| Compound | System | Theory | Remark | Result |
|---|---|---|---|---|
| gas-phase reaction Cd(OEt)2 → CdH(OEt) + MeCHO | - | PBE0-D3(BJ) | not checked against measurements | ΔrH(298 K) 53.2 kJ/mol; molar reaction entropy Δ_rS_m at 298 K and 1 bar 177 J/(mol K) |
| gas-phase reaction ZnBr2 → ZnBr + Br | - | ωB97M-V//PBE0-D3(BJ) | - | heat of reaction, ΔH, at 298 K 365.8 kJ/mol |
| gas-phase ligand-exchange reaction Hf(CH₃O)₄ + BH₃ → HfH(CH₃O)₃ + BH₂OCH₃ | - | r2SCAN-D4//ωB97X-D3(BJ) | not checked against measurements | reaction enthalpy ΔHr (298 K) 4.5 kJ/mol |
| the gas-phase reaction cyclo[CH(CH(CH3)2)CH2CH2CH(CH3)CH2CH2] → cyclo[CH(CH(CH3)2)CH2CH2CH(CH3)CHCH] + H2 | - | rev-vdW-DF2//PBE0-D3(BJ) | not checked against measurements | heat of reaction, ΔH, at 298 K 102.5 kJ/mol |
| gas-phase oxidative addition Ru(acac)2(CO) + H2 → RuH2(acac)2(CO) | acac: acetylacetonate | PBE0-D3(BJ)//ωB97X-D3(BJ) | the same calculation in ωB97M-V missed its lab check on transition metals' reaction enthalpies; a species has a lower, rearranged form | reaction enthalpy ΔHr (298 K) 25.4 kJ/mol |
| gas-phase reaction Mo((CH3)3CN)2(N(CH3)2)2 → Mo((CH3)3CN)2(CH3NCH2) + HN(CH3)2 | - | r2SCAN-D4//PBE0-D3(BJ) | not checked against measurements | heat of reaction, ΔH, at 298 K 220.8 kJ/mol |
| gas-phase oxidative addition MoCp2 + SiH2Cl2 → Mo(SiH2Cl)Cp2Cl | - | PBE0-D3(BJ)//ωB97X-D3(BJ) | the same calculation in ωB97M-V missed its lab check on transition metals' reaction enthalpies | reaction enthalpy ΔHr (298 K) -136.7 kJ/mol |
| AlF₃ + HI → AlF₂I + HF (gas-phase protonolysis) | - | r2SCAN-D4//ωB97X-D3(BJ) | - | reaction enthalpy ΔHr (298 K) 38.4 kJ/mol |
| the gas-phase oxidative addition Rh(EtCp) + NH3 → RhH(EtCp)(NH2) | - | CCSD(T)//ωB97X-D3(BJ) | the same calculation in ωB97M-V missed its lab check on transition metals' reaction enthalpies | reaction enthalpy ΔHr (298 K) -156.0 kJ/mol |
| gas-phase reaction S(OMe)2 → SH(OMe) + HCHO | - | ωB97M(2)//PBE0-D3(BJ) | not checked against measurements | ΔrH(298 K) 40.1 kJ/mol |
| the gas-phase reaction AlMe2(OMe) → AlHMe2 + HCHO | - | r2SCAN-D4//PBE0-D3(BJ) | not checked against measurements | ΔrH(298 K) 234.1 kJ/mol |
| vapor-phase conversion of Ru(CO)₃ into RuH(OH)(CO)₃ via H₂O oxidative addition | - | PBE0-D3(BJ)//ωB97X-D3(BJ) | the same calculation in ωB97M-V missed its lab check on transition metals' reaction enthalpies | reaction enthalpy ΔHr (298 K) -105.7 kJ/mol |
| gas-phase reaction RuCp(allyl)(CO) + H2 → Ru(allyl)H(CO) + CpH | - | ωB97M(2)//PBE0-D3(BJ) | not checked against measurements; far from the other functionals | ΔrH(298 K) 275.5 kJ/mol |
| gas-phase reaction MgMe2 + H2O → MgMe(OH) + CH4 | - | ωB97M(2)//PBE0-D3(BJ) | not checked against measurements | ΔrH(298 K) -137.0 kJ/mol |
| gas-phase protolysis Rh(acac)3 + HCl → Rh(acac)2Cl + Hacac | Hacac: acetylacetone (enol), acac: acetylacetonate | PBE0-D3(BJ)//ωB97X-D3(BJ) | the same calculation in ωB97M-V missed its lab check on transition metals' reaction enthalpies | reaction enthalpy ΔHr (298 K) 70.3 kJ/mol |
| gas-phase reaction Mo(cyclo[CH2CHCHCHCHCHCH])(CO)2 + Si(OH)(NH2)3 → MoH(cyclo[CH2CHCHCHCHCHCH])(OSi(NH2)3)(CO)2 | second reactant: a molecular model of a silanol on nitride; surface modeled: silicon nitride | r2SCAN-D4//ωB97X-D3(BJ) | not checked against measurements | reaction enthalpy ΔHr (298 K) -58.2 kJ/mol |
| the gas-phase reaction Ti(nBu)Cl3 → TiHCl3 + C4H8 | C4H8: 1-butene | r2SCAN-D4//PBE0-D3(BJ) | not checked against measurements | ΔrH(298 K) 149.4 kJ/mol |
| gas-phase reaction SnCl3(NEtMe) → SnHCl3 + MeN=CHMe | - | ωB97M(2)//PBE0-D3(BJ) | not checked against measurements | ΔrH(298 K) 85.6 kJ/mol |
| the gas-phase protolysis Rh(cod)Cp + HI → Rh(cod)I + CpH | cod: 1,5-cyclooctadiene | PBE0-D3(BJ)//ωB97X-D3(BJ) | the same calculation in ωB97M-V missed its lab check on transition metals' reaction enthalpies | reaction enthalpy ΔHr (298 K) 46.1 kJ/mol |
| gas-phase reaction Hf(CH3O)(MeCp)2(CH3) + HOSiH2OSiH2OH → Hf(OSiH2OSiH2OH)(MeCp)2(CH3) + CH3OH | second reactant: a molecular model of a pair of neighbouring silanols; surface modeled: silica | PBE0-D3(BJ)//ωB97X-D3(BJ) | not checked against measurements | reaction enthalpy ΔHr (298 K) -41.1 kJ/mol |
| the gas-phase reaction WOBr2 → WBr2 + O | - | PBE0-D3(BJ) | not checked against measurements; a ground state's spin is unsure | heat of reaction, ΔH, at 298 K 715.3 kJ/mol; ΔrS at 298 K, 1 bar 138 J/(mol K) |
| gas-phase reaction B(NEtMe)3 → B(NHMe)(NEtMe)2 + C2H4 | - | ωB97M(2)//PBE0-D3(BJ) | not checked against measurements | ΔrH(298 K) 78.6 kJ/mol |
| SiH₄ + HCl → SiH₃Cl + H₂ (gas-phase protonolysis) | - | PBE0-D3(BJ)//ωB97X-D3(BJ) | - | reaction enthalpy ΔHr (298 K) -73.2 kJ/mol |
| gas-phase reaction WOBr4 → WOBr3 + Br | - | r2SCAN+rVV10//PBE0-D3(BJ) | not checked against measurements | heat of reaction, ΔH, at 298 K 229.7 kJ/mol |